Relaxed structures from a DFT study of an ordered monolayer of the carboxylic acid C7H5F9O2 (R-COOH → RCOO* + ½ H2, R = 1H,1H,2H,2H-perfluorohexyl) on bare Cu(100)

They can include metastable forms, forms that only their symmetry keeps from distorting, and reference structures, such as a clean host or a free molecule. Many lattices were held, and may come from another functional. Learned potentials proposed many of the starting structures, and made any amorphous part.

A slab (7 C, 20 Cu, 9 F, 4 H and 2 O atoms), relaxed in rev-vdW-DF2 with the first 10 atoms held:
42
Lattice="-5.035 2.5175 0 -2.5175 -5.035 0 0 0 36" pbc="T T F"
Cu -3.776 -3.776 1
Cu -6.294 -1.259 1
Cu -3.776 -1.259 1
Cu -1.259 -1.259 1
Cu -3.776 1.259 1
Cu -5.035 -2.518 2.78
Cu -2.518 -2.518 2.78
Cu -5.035 0 2.78
Cu -2.518 0 2.78
Cu 0 0 2.78
Cu -3.789 -3.782 4.618
Cu -6.301 -1.301 4.617
Cu -3.768 -1.253 4.623
Cu -1.248 -1.223 4.613
Cu -3.772 1.268 4.637
Cu -2.475 -2.496 6.32
Cu -5.062 -0.021 6.356
Cu -4.999 -2.485 6.453
Cu -2.575 -0.029 6.484
Cu -5.036 2.475 6.48
O -4.869 -3.816 8.138
O -2.755 -4.574 8.406
C -3.73 -3.846 8.758
H -1.431 -2.561 9.593
H -3.903 -1.914 9.631
C -3.555 -2.916 9.939
C -2.098 -2.889 10.409
H -4.232 -3.249 10.742
H -6.816 -1.382 10.707
F -2.182 -0.644 11.207
F -4.661 1.055 11.159
C -1.902 -1.954 11.58
C -5.48 0.538 12.138
F -5.13 -0.77 12.345
F -2.761 -2.267 12.607
F -5.383 -3.393 13.087
F -0.469 0.115 13.261
C -5.218 1.311 13.467
C -3.758 1.234 14.017
F -3.453 -0.023 14.4
F -0.991 -1.693 14.45
F -6.177 -2.985 15.091

A slab (7 C, 20 Cu, 9 F, 4 H and 2 O atoms), relaxed in rev-vdW-DF2 with the first 10 atoms held:
42
Lattice="-5.035 2.5175 0 -2.5175 -5.035 0 0 0 36" pbc="T T F"
Cu -3.776 -3.776 1
Cu -6.294 -1.259 1
Cu -3.776 -1.259 1
Cu -1.259 -1.259 1
Cu -3.776 1.259 1
Cu -5.035 -2.518 2.78
Cu -2.518 -2.518 2.78
Cu -5.035 0 2.78
Cu -2.518 0 2.78
Cu 0 0 2.78
Cu -3.784 -3.781 4.621
Cu -3.764 -1.252 4.615
Cu -1.26 -1.271 4.636
Cu -6.286 -1.222 4.616
Cu -3.786 1.225 4.613
Cu -5.072 -2.536 6.324
Cu -7.524 -2.498 6.357
Cu -2.554 -2.55 6.448
Cu -5.032 0.035 6.482
Cu -2.46 0.024 6.474
O -2.673 -1.222 8.146
O -4.771 -0.411 8.41
C -3.801 -1.144 8.776
H -2.96 -3.796 9.44
H -5.054 -2.369 9.939
C -4.029 -1.969 10.017
C -3.032 -3.098 10.293
H -2.024 -2.704 10.493
H -4.044 -1.261 10.861
F -4.987 1.616 11.057
F -2.227 0.549 11.183
C -3.537 -3.87 11.499
C -2.593 -4.981 12.04
F -6.397 -1.903 12.256
F -3.788 -3.006 12.542
F -4.396 -0.201 13.003
F -1.739 -1.233 13.16
C -0.523 -0.643 13.368
C -4.605 0.769 13.921
F -3.418 1.294 14.287
F -0.638 0.288 14.358
F -5.184 0.209 15.008

A slab (7 C, 20 Cu, 9 F, 4 H and 2 O atoms), relaxed in rev-vdW-DF2 with the first 10 atoms held:
42
Lattice="-5.035 2.5175 0 -2.5175 -5.035 0 0 0 36" pbc="T T F"
Cu -3.776 -3.776 1
Cu -6.294 -1.259 1
Cu -3.776 -1.259 1
Cu -1.259 -1.259 1
Cu -3.776 1.259 1
Cu -5.035 -2.518 2.78
Cu -2.518 -2.518 2.78
Cu -5.035 0 2.78
Cu -2.518 0 2.78
Cu 0 0 2.78
Cu -3.761 -3.8 4.609
Cu -6.296 -1.263 4.639
Cu -1.234 -1.267 4.628
Cu -3.79 -1.237 4.603
Cu -3.802 1.27 4.63
Cu -5.015 -2.554 6.36
Cu -2.539 -2.484 6.355
Cu -2.515 -0.001 6.364
Cu -2.512 -4.99 6.533
Cu -5.037 -0.042 6.485
O -5 0.101 8.435
O -0.089 -0.149 8.505
C -5.088 1.216 9.054
H -2.183 -2.217 10.248
C -5.206 1.127 10.559
C -1.658 -1.543 10.945
H -2.161 -0.563 10.931
H -4.65 0.238 10.889
H -4.778 2.021 11.032
F -4.037 -2.775 12.055
C -1.771 -2.152 12.331
F -6.42 -0.966 12.282
C -3.208 -2.103 12.926
F -3.592 -0.787 12.961
F -0.925 -1.515 13.208
F -5.744 -3.207 14.137
F -3.078 -4.028 14.326
C -3.402 -2.703 14.356
C -4.846 -2.6 14.943
F -5.202 -1.31 15.119
F -2.574 -2.055 15.227
F -4.862 -3.22 16.146

A slab (7 C, 24 Cu, 9 F, 4 H and 2 O atoms), relaxed in rev-vdW-DF2 with the first 12 atoms held:
46
Lattice="5.035 0 0 0 7.5525 0 0 0 36" pbc="T T F"
Cu 1.259 1.259 1
Cu 3.776 1.259 1
Cu 1.259 3.776 1
Cu 3.776 3.776 1
Cu 1.259 6.294 1
Cu 3.776 6.294 1
Cu 0 0 2.78
Cu 2.518 0 2.78
Cu 0 2.518 2.78
Cu 2.518 2.518 2.78
Cu 0 5.035 2.78
Cu 2.518 5.035 2.78
Cu 1.277 1.266 4.616
Cu 3.776 1.266 4.621
Cu 1.255 3.784 4.633
Cu 3.782 3.782 4.626
Cu 3.775 6.277 4.636
Cu 1.243 6.269 4.651
Cu 2.516 0.015 6.407
Cu 5.031 0.002 6.416
Cu 0.032 2.47 6.366
Cu 2.491 5.089 6.427
Cu 2.549 2.489 6.462
Cu 5.017 5.045 6.535
O 2.606 3.895 8.099
O 4.715 4.614 8.503
C 3.609 4.127 8.879
F 0.728 1.642 9.557
F 2.885 1.236 9.858
H 1.265 3.886 10.139
C 1.787 1.841 10.43
C 3.415 3.836 10.352
H 4.197 3.139 10.679
C 2.022 3.327 10.71
F 1.767 6.481 10.675
H 3.601 4.779 10.886
F 4.725 7.105 11.123
C 0.974 7.132 11.577
C 1.435 1.061 11.731
H 1.842 3.507 11.778
F 0.416 1.731 12.368
F 2.536 1.09 12.553
F 0.297 5.177 12.771
C 1.017 6.319 12.917
F 2.287 5.976 13.233
F 0.484 7.027 13.934

A slab (7 C, 24 Cu, 9 F, 4 H and 2 O atoms), relaxed in rev-vdW-DF2 with the first 12 atoms held:
46
Lattice="-5.035 5.035 0 -2.5175 -5.035 0 0 0 36" pbc="T T F"
Cu -3.776 -1.259 1
Cu -1.259 -1.259 1
Cu -6.294 1.259 1
Cu -3.776 1.259 1
Cu -1.259 1.259 1
Cu -3.776 3.776 1
Cu -2.518 -2.517 2.78
Cu -5.035 0 2.78
Cu -2.518 0 2.78
Cu 0 0 2.78
Cu -5.035 2.518 2.78
Cu -2.518 2.518 2.78
Cu -1.242 -1.283 4.612
Cu -3.801 -1.246 4.626
Cu -6.262 1.249 4.638
Cu -3.786 1.265 4.631
Cu -1.276 1.265 4.605
Cu -6.284 -1.246 4.652
Cu -2.519 -4.986 6.391
Cu -5.018 -2.533 6.423
Cu -2.549 -2.532 6.384
Cu -2.454 -0.06 6.373
Cu -5.031 0.009 6.523
Cu -5.127 2.572 6.483
O -3.912 2.431 8.09
O -4.132 0.193 8.376
C -3.663 1.322 8.715
H -1.661 -0.395 9.41
H -4.542 -2.755 9.624
C -2.72 1.465 9.884
F -2.278 -3.943 10.153
C -1.967 0.197 10.289
H -3.314 1.839 10.732
H -2.584 -0.456 10.927
C -0.708 0.59 11.036
F -5.064 3.354 11.011
F -5.282 -0.492 11.274
C -5.085 4.46 11.824
F -3.482 -3.436 11.948
C -6.143 -0.308 12.323
F -6.024 0.981 12.757
F -0.843 -0.862 12.904
F -3.435 2.506 13.215
C -5.672 -1.232 13.492
F -4.335 -1.099 13.646
F -6.274 -0.893 14.649

A slab (7 C, 24 Cu, 9 F, 4 H and 2 O atoms), relaxed in rev-vdW-DF2 with the first 12 atoms held:
46
Lattice="-5.035 5.035 0 -2.5175 -5.035 0 0 0 36" pbc="T T F"
Cu -3.776 -1.259 1
Cu -1.259 -1.259 1
Cu -6.294 1.259 1
Cu -3.776 1.259 1
Cu -1.259 1.259 1
Cu -3.776 3.776 1
Cu -2.518 -2.517 2.78
Cu -5.035 0 2.78
Cu -2.518 0 2.78
Cu 0 0 2.78
Cu -5.035 2.518 2.78
Cu -2.518 2.518 2.78
Cu -3.779 -1.249 4.641
Cu -1.253 -1.234 4.609
Cu -6.309 1.241 4.599
Cu -3.746 1.258 4.634
Cu -1.276 1.262 4.63
Cu -3.773 3.756 4.645
Cu -2.492 -2.521 6.33
Cu -5.042 0.036 6.384
Cu -5.064 2.491 6.381
Cu -7.505 -0.03 6.464
Cu -2.553 -0.016 6.483
Cu -2.568 2.567 6.525
O -1.328 0.142 8.147
O -4.48 -2.736 8.416
C -1.291 1.281 8.765
H -6.185 0.412 9.14
H -2.507 -2.574 9.935
C -2.903 -3.601 9.965
C -6.803 0.408 10.056
H -4.672 4.423 10.195
F -3.821 -0.038 10.449
H -3.544 -3.658 10.861
F -5.377 2.035 11.045
C -5.914 0.768 11.227
F -5.173 -1.48 11.468
C -4.715 -0.189 11.484
F -1.817 -0.771 12.085
F -6.661 0.807 12.388
C -3.959 0.042 12.838
F -3.52 1.336 12.885
C -2.725 -0.876 13.088
F -3.117 -2.163 13.194
F -4.807 -0.181 13.883
F -2.128 -0.506 14.241

A slab (7 C, 28 Cu, 9 F, 4 H and 2 O atoms), relaxed in rev-vdW-DF2 with the first 14 atoms held:
50
Lattice="-7.5525 2.5175 0 -2.5175 -5.035 0 0 0 36" pbc="T T F"
Cu -3.776 -3.776 1
Cu -8.811 -1.259 1
Cu -6.294 -1.259 1
Cu -3.776 -1.259 1
Cu -1.259 -1.259 1
Cu -6.294 1.259 1
Cu -3.776 1.259 1
Cu -7.553 -2.517 2.78
Cu -5.035 -2.518 2.78
Cu -2.518 -2.518 2.78
Cu -7.553 0 2.78
Cu -5.035 0 2.78
Cu -2.518 0 2.78
Cu 0 0 2.78
Cu -6.276 -3.778 4.629
Cu -6.274 -1.28 4.634
Cu -8.82 -1.236 4.623
Cu -6.293 1.254 4.589
Cu -3.776 -3.762 4.652
Cu -3.772 -1.269 4.68
Cu -1.296 -1.262 4.661
Cu -7.578 -2.507 6.388
Cu -7.516 -0.012 6.413
Cu -5.063 0.04 6.404
Cu -7.521 2.457 6.36
Cu -2.468 -2.512 6.534
Cu -5.067 -2.447 6.511
Cu -2.548 -0.007 6.47
O -4.905 -3.691 8.147
O -2.718 -3.187 8.435
C -3.763 -3.833 8.745
H -1.702 -0.745 9.407
H -9.123 -2.578 9.469
F -7.55 0.037 9.652
C -1.195 0.142 9.825
F -4.941 0.576 10.25
C -7.327 2.313 10.291
H -1.827 0.474 10.665
C -7.25 0.865 10.721
F -6.308 -1.9 10.94
F -3.646 -1.733 10.902
H -9.519 -2.077 11.122
C -5.857 0.437 11.266
F -8.183 0.585 11.711
C -5.748 -1.019 11.822
C -4.287 -1.517 12.074
F -5.514 1.29 12.282
F -4.335 -2.692 12.748
F -3.579 -0.625 12.802
F -6.417 -1.093 13.008

A slab (7 C, 28 Cu, 9 F, 4 H and 2 O atoms), relaxed in rev-vdW-DF2 with the first 14 atoms held:
50
Lattice="-7.5525 2.5175 0 -2.5175 -5.035 0 0 0 36" pbc="T T F"
Cu -3.776 -3.776 1
Cu -8.811 -1.259 1
Cu -6.294 -1.259 1
Cu -3.776 -1.259 1
Cu -1.259 -1.259 1
Cu -6.294 1.259 1
Cu -3.776 1.259 1
Cu -7.553 -2.517 2.78
Cu -5.035 -2.518 2.78
Cu -2.518 -2.518 2.78
Cu -7.553 0 2.78
Cu -5.035 0 2.78
Cu -2.518 0 2.78
Cu 0 0 2.78
Cu -3.775 -3.78 4.584
Cu -8.792 -1.26 4.629
Cu -1.24 -1.28 4.631
Cu -3.788 -1.236 4.622
Cu -6.293 -1.243 4.651
Cu -6.29 1.25 4.679
Cu -3.814 1.255 4.657
Cu -2.546 -4.991 6.399
Cu -5.004 -2.581 6.353
Cu -2.545 -2.507 6.384
Cu -2.482 -0.015 6.408
Cu -7.576 -2.525 6.467
Cu -4.983 0.006 6.534
Cu -7.591 0.079 6.508
O -7.415 -1.188 8.117
O -5.272 -0.555 8.468
C -6.278 -1.276 8.738
H -4.065 -2.57 9.339
H -6.705 -3.239 9.402
F -2.362 0.036 9.66
C -6.185 -2.349 9.8
C -4.742 -2.678 10.201
F -7.619 1.029 10.271
F -2.267 -3.966 10.431
C -4.63 -4.103 10.693
H -6.779 -2.02 10.666
H -4.373 -1.996 10.984
C -3.231 -4.457 11.274
C -7.985 1.57 11.471
F -3.052 0.671 11.676
F -1.561 -1.576 11.911
F -8.28 -3.018 12.271
F -6.495 -0.055 12.37
F -3.104 -3.831 12.488
C -6.854 1.248 12.501
F -7.272 1.448 13.765

A slab (7 C, 28 Cu, 9 F, 4 H and 2 O atoms), relaxed in rev-vdW-DF2 with the first 14 atoms held:
50
Lattice="-7.5525 2.5175 0 -2.5175 -5.035 0 0 0 36" pbc="T T F"
Cu -3.776 -3.776 1
Cu -8.811 -1.259 1
Cu -6.294 -1.259 1
Cu -3.776 -1.259 1
Cu -1.259 -1.259 1
Cu -6.294 1.259 1
Cu -3.776 1.259 1
Cu -7.553 -2.517 2.78
Cu -5.035 -2.518 2.78
Cu -2.518 -2.518 2.78
Cu -7.553 0 2.78
Cu -5.035 0 2.78
Cu -2.518 0 2.78
Cu 0 0 2.78
Cu -6.292 -1.26 4.587
Cu -3.757 -1.262 4.63
Cu -3.756 1.235 4.63
Cu -6.305 1.283 4.621
Cu -3.77 -3.785 4.682
Cu -8.85 -1.259 4.662
Cu -1.259 -1.244 4.653
Cu -7.515 -2.529 6.399
Cu -5.061 -2.477 6.404
Cu -7.524 -0.056 6.36
Cu -5.062 0.011 6.386
Cu -10.019 -2.511 6.539
Cu -2.541 -2.518 6.481
Cu -2.55 0.076 6.507
O -2.389 -1.142 8.146
O -7.757 1.892 8.449
C -1.267 -1.23 8.791
H -7.917 -1.378 8.994
H -6.718 -0.212 9.628
C -7.688 -0.694 9.831
C -1.23 -2.149 9.992
H -2.218 -2.606 10.132
F -4.391 1.427 10.156
F -5.335 -2.071 10.443
H -0.993 -1.535 10.874
C -6.462 -2.62 11.002
C -7.562 -1.52 11.09
F -8.755 -2.151 11.383
F -4.084 -4.291 11.486
F -3.35 -0.53 11.708
F -7.258 -0.71 12.17
C -2.659 0.494 12.254
C -6.058 -3.262 12.368
F -5.343 -2.353 13.09
F -4.665 1.431 13.061
F -2.245 0.124 13.484
